Computed values

| crystal | space group | system | method | remark | rate of change of the diffusion barrier with equibiaxial tensile strain in the (001) plane [meV/%] | strain coefficient of the migration energy under uniaxial tension along [100] [meV/%] |
|---|---|---|---|---|---|---|
| ordered Hf0.5Zr0.5O2 | Pc | Co interstitial migration, an ordered alloy, path: the lowest for long-range travel along one line, charge +3 | PBEsol | a change of spin could lower the barrier; a rival form or path lies close; the supercell may bias an open shell's anisotropy; not checked against measurements | -43 | -20 |